| compound | space group | system | functional | remark | result |
|---|---|---|---|---|---|
| PdTe4Ti | No. 164 | - | r²SCAN | - | density of states within about 0.4 eV of the Fermi level 0.587 states/eV per atom |
| S4Ta | No. 15 | - | rVV10 | - | density of states within about 0.4 eV of the Fermi level 0.118 states/eV per atom |
| L21 AlCo2Ta | - | manganese substituting for aluminum (Mn_Al), 1 in 8 | r²SCAN | - | density of states within about 0.4 eV of the Fermi level 0.240 states/eV per atom; spin polarisation near the Fermi level 96.83 %; net spin moment of the cell 20 μB; largest spin moment on one atom 3.645 μB |
| BPt2 | No. 194 | silver substituting for platinum (Ag_Pt), 1 in 16 | HSE | - | density of states within about 0.4 eV of the Fermi level 0.359 states/eV per atom |
| Ge3Y5 | No. 69 | neutral hydrogen in an interstitial position (H_i), 32-atom cell | r²SCAN | - | density of states within about 0.4 eV of the Fermi level 0.838 states/eV per atom |
| CuPt2 | No. 62 | - | r²SCAN+SOC | - | density of states within about 0.4 eV of the Fermi level 0.810 states/eV per atom |
| PdSeY2 | No. 166 | - | HSE | - | density of states within about 0.4 eV of the Fermi level 0.524 states/eV per atom |
| Ge4Ru3W | No. 146 | neutral germanium-on-tungsten antisite (Ge_W), 32-atom cell | GGA-PBEsol | - | density of states within about 0.4 eV of the Fermi level 0.565 states/eV per atom |
| CuNiPd6 | No. 123 | neutral nickel-on-copper antisite (Ni_Cu), 32-atom cell | GGA-PBEsol | - | density of states within about 0.4 eV of the Fermi level 1.448 states/eV per atom; spin polarisation near the Fermi level -28.76 %; largest spin moment on one atom 0.779 μB |
| CuHf5Pb3 | No. 193 | - | r²SCAN+SOC | - | density of states within about 0.4 eV of the Fermi level 0.686 states/eV per atom |
| Sr2Mg4Sn3Bi | P-4m2 | neutral Sn vacancy (5-fold site), 30-atom cell | TASK | doubtful | density of states within about 0.4 eV of the Fermi level 0.242 states/eV per atom |
| La2MnNZn | No. 123 | - | GGA-PBEsol | - | density of states within about 0.4 eV of the Fermi level 0.712 states/eV per atom; largest spin moment on one atom 2.257 μB |